Compound, System, Theory, Remark, a_iso(⁷³Ge) [MHz], ⁷³Ge anisotropic hf coupling A_aniso (A∥ = A_iso + 2A_aniso) [MHz]
rutile GeO₂, "N-vacancy pair (N_O–V_O), charge 0, spin 1/2, about C2v symmetry, nucleus: Ge with 5 O at 1.83 to 1.87 Å, with the most spin", hybrid DFT (HSE06), this charge is never the stable one; the isotropic part lacks core polarization, -148, -5.18